Calculated properties

formula	space group	system	method	result
Sc2VAsO8	Amm2, orthorhombic	+1.5% biaxial strain in the (001) plane	DFT (PBEsol)	strong-absorption onset (α = 10 μm⁻¹) 3.695 eV; spectral reflectance at 589 nm 14.91 %; n(589 nm) 2.258; extinction coefficient at 589 nm 0.000; n(193 nm) 2.088; extinction coefficient at 193 nm 1.229
Eu3HgSTe3	R3m, rhombohedral	+3% biaxial strain in the (11-20) plane	DFT (PBEsol)	electronic DOS in a window of about ±0.2 eV centered on the Fermi energy 1.969 states/eV per atom; spin polarisation near the Fermi level 91.05 %; maximum spin magnetic moment on a single atom 6.800 μ_B; E(ε) − E(0) 10.88 meV/atom; average in-plane stress (σ_xx + σ_yy)/2 (tensile > 0) 1.932 GPa